- O-site vacancy in 5:1 In:Ti amorphous oxide (cation atomic ratio), averaged over 3 sites, each O site surrounded by 3 In + 1 Ti, Fermi level at the conduction band minimum, referenced to ½O2: hybrid DFT (HSE06) (remark: a learned potential made the glass; not checked against measurements; single trapped electrons weren't searched, and may be lower in hybrids) E_form, charge state +2 2.75 eV
- amorphous In-Zn oxide (In:Zn = 1:2), O atom (bonded to 1 In and 4 Zn; 3.35 Å from the defect) at an O vacancy holding one H (charge -1; as H on metal; the missing O was bonded to 4 Zn; nearest metals Zn at 1.7 Å, Zn at 1.7 Å, Zn at 1.9 Å, Zn at 2.3 Å and Zn at 3.2 Å): HSE06 on r2SCAN geometries (remark: such values missed their lab check; a learned potential made the glass; it may ionize in a larger cell; metals trap two of the electrons, and in HSE06 such forms are almost never as stable as charge +1; the sign means little, as η is near 1) ¹⁷O NMR quadrupolar coupling parameter C_Q -2.11 MHz
- β-Ga2O3, complex of indium at the gallium position and zinc at the gallium position (In_Ga–Zn_Ga), charge 0, spin 1/2, on the Ga site with 4 O at a mean 1.84 Å and the Ga site with 6 O at a mean 2.00 Å, about Cs symmetry, nucleus: O with 3 Ga at 1.84 to 1.92 Å, 2.78 Å from the atom with the most spin, mean of 2 alike: hybrid DFT (HSE06) p-orbital spin population in the atom's PAW sphere 0.018 electrons
- hexagonal SiC (4H, P6₃mc) with 1.3×10²¹ Be atoms/cm³ occupying 2.78% of the C positions, dopants: neutral and periodic, site: quasi-cubic, neighbors: 4 Si, lattice: undoped r2SCAN, site symmetry: 3m, SOC: off: DFT (r2SCAN) (remark: not checked against measurements; another form is close in energy, and other methods may prefer it; the valence band edge is ill-defined) theoretical mean energy of the third-lowest minority-spin impurity band in the gap (above the valence band edge) 1.65 eV, theoretical bottom of the third-lowest minority-spin impurity band in the gap (above the valence band edge) 1.33 eV, theoretical top of the third-lowest minority-spin impurity band in the gap (above the valence band edge) 1.91 eV, filling of the third-lowest minority-spin impurity band in the gap 0.0 %, share on Be of the third-lowest minority-spin impurity band in the gap 25 %, share on Be's neighbors of the third-lowest minority-spin impurity band in the gap 32 %
- TaC in Fm-3m, cubic, sodium at the tantalum position (Na_Ta): PBEsol on r2SCAN geometries (remark: not checked against measurements) solution energy of Na relative to bulk Na and bulk Ta 3.47 eV
- Al(CH3)Cl2 adsorbed on Al-terminated D023-ZrAl3(110): optB88-vdW//rev-vdW-DF2 (remark: the same calculation in rev-vdW-DF2 missed its lab check on binding energies) adsorption Gibbs free energy ΔG_ads(T, p) at T = 200 °C and p = 10 Pa, harmonic approximation -0.61 eV, adsorption Gibbs free energy ΔG_ads(T, p) at T = 300 °C and p = 10 Pa, harmonic approximation -0.35 eV, adsorption Gibbs free energy ΔG_ads(T, p) at T = 400 °C and p = 10 Pa, harmonic approximation -0.09 eV
- cubic Y2O3 in Ia-3, cubic, complex of silicon at the yttrium position and a vacancy on the yttrium sublattice (Si_Y–V_Y), charge -1, spin 1/2, on the Y site with 6 O at a mean 2.28 Å and the Y site with 6 O at a mean 2.28 Å, about C1 symmetry, nucleus: Y with 6 O at 2.20 to 2.55 Å, 2.21 Å from the atom with the most spin: PBEsol on HSE06 geometries (remark: this charge is never the stable one; the isotropic part lacks core polarization) isotropic part of the ⁸⁹Y hyperfine tensor 7.34 MHz, axial component b of the ⁸⁹Y hyperfine tensor (where A∥ = a + 2b) -0.22 MHz
- silanol-terminated SiO2 (α-cristobalite, (101) face) with 4.9 single ≡Si–OH sites per nm², C atom (in CH6AlN2; bonded to 3 H and Al) of the adsorbed product of the step O-AlMe2* + N2H4 → O-AlMe(NHNH2)* + CH4 (earlier: AlMe3 monomer binds at O-H and loses Me as CH4), coverage 0.61 × 10¹⁴ cm⁻²: HSE06 ΔSCF on r2SCAN+rVV10 geometries (remark: its lab check passed, but had no case like this; the product may have lower forms) C 1s core ionization energy (relative to the vacuum level of the surface with no adsorbate, calibrated using one experimental peak) 289.38 eV
- reaction SiI* + H* → HI* + Si* on Si-terminated NiSi2(111) precovered with 15.6 Si per nm², surface cell area 1.15 nm²: harmonic transition-state theory on r2SCAN+rVV10//rev-vdW-DF2 (remark: the same calculation in rev-vdW-DF2 missed its lab check on clean surfaces' barriers; the surface itself rearranges; no saddle, and the path may rise further) log10(k_f/s⁻¹) at 200 °C, per site at unit coverages -5.2, log10(k_f/s⁻¹) at 300 °C, per site at unit coverages -2.0, log10(k_f/s⁻¹) at 400 °C, per site at unit coverages 0.2
- O-vacancy defect near the interface between SiO2 and Ge(001), z = 5.3 Å into a-SiO2 (z = 0 at interface 2), bonding neighbors: 2 Si: TASK (remark: one site in one model; shallow levels aren't counted) equilibrium charge state for any Fermi level position in the Ge gap 0.00 e
- periclase (MgO), complex of titanium at the magnesium position and a vacancy on the magnesium sublattice (Ti_Mg–V_Mg), charge +1, spin 1/2, about Cs symmetry, nucleus: Ti with 6 O at 1.87 to 2.11 Å, part of the defect, 4.57 Å from the atom with the most spin: PBEsol on HSE06 geometries (remark: not checked against measurements; HSE06, which gave the structure, may spread the hole too far) nuclear quadrupole coupling constant C_Q of ⁴⁷Ti -16.1 MHz
- amorphous LaAlO3, reaction La-O + HCl → La-Cl + H-O of one molecule with one La-O bond, mean over 3 typical bonds: r2SCAN on r2SCAN+rVV10 geometries (remark: the same calculation in r2SCAN+rVV10 missed its lab check on reaction energies; a learned potential made the glass; the search is unsure in glasses with a metal; at some sites the attacked bond doesn't fully break; at some sites it includes a lasting rearrangement of the glass) reaction energy relative to the gas-phase molecule and the pristine glass (negative = exothermic) 0.30 eV